[r2SCAN + SOC] monoclinic Ag₂HgGeTe₂S₂ (C2, no. 5) (remark: The undoped crystal's own electrons and holes change the coefficient by 10 μV/K or more up to 10¹⁹ per cm³ at 600 K and up to 10²⁰ at 900 K, and the second set's often at heavier doping and lower temperature too. Those values, of which some even have their sign reversed, hang on the gap, and on giving electrons and holes the same relaxation time. r2SCAN usually makes a gap too narrow. HSE06 gives these bands a gap of 0.75 eV): undoped electrical conductivity over relaxation time along the third principal axis at 300 K = 0.0013 ×10¹⁸ per Ω m s, undoped electrical conductivity over relaxation time along the third principal axis at 600 K = 0.11 ×10¹⁸ per Ω m s, undoped electrical conductivity over relaxation time along the third principal axis at 900 K = 0.67 ×10¹⁸ per Ω m s